According to r²SCAN, the AlAs(001)–PtSi interface has an interface energy of 0.53 J/m². According to r²SCAN, the diamond(001)–WB2 interface has an interface energy of 3.10 J/m². At the r²SCAN level, the ZnSe(110)–ScPd interface shows an interface energy of -0.54 J/m². At the r²SCAN level, the β-Ga2O3(-201)–IrGa interface shows an interface energy of 1.04 J/m². At the r²SCAN level, the ZnTe(001)–Ni3Si interface shows an interface energy of 1.61 J/m². According to r²SCAN, the ZnTe(110)–NiAl interface has an interface energy of 1.38 J/m². At the r²SCAN level, the AlN(10-10)–ScGa3 interface shows an interface energy of 1.55 J/m². According to r²SCAN, the AlGaN2(000-1)–In interface has an interface energy of 1.46 J/m². According to r²SCAN, the AlN(000-1)–Ni3Al interface has an interface energy of 2.19 J/m². At the r²SCAN level, the InGaAs2(001)–NbGa3 interface shows an interface energy of 0.85 J/m². At the r²SCAN level, the Cd2SeTe(110)–Ta interface shows an interface energy of 0.67 J/m². According to r²SCAN, Zn on InAlAs2(001) has an interface energy of 0.52 J/m². At the r²SCAN level, the c-BN(110)–WGe2 interface shows an interface energy of 4.13 J/m². According to r²SCAN, Nb3Pt on O-terminated diamond(111) has an interface energy of -4.03 J/m². At the r²SCAN level, the AlN(10-10)–Sc interface shows an interface energy of 0.29 J/m². At the r²SCAN level, ScRu on In2AsP(110) shows an interface energy of -0.62 J/m².